Compound  Space group  Functional  Remark  Total magnetic moment per atom [μ_B/atom]
monoclinic Ti20Ga7Sn8  C2/m  r2SCAN meta-GGA  the magnetic order is undecided  0.19
orthorhombic K2Pt8Ge  Amm2  GGA-PBEsol  -  0.00